DFT results

compound, symmetry, case, method, surface energy γ [J m-2]
Ni3Te(10-10), P63/mmc, -, r2SCAN+rVV10, 0.85
Sr2NiBON, P4/nmm, "(001) surface, no spin", r2SCAN+rVV10, 0.72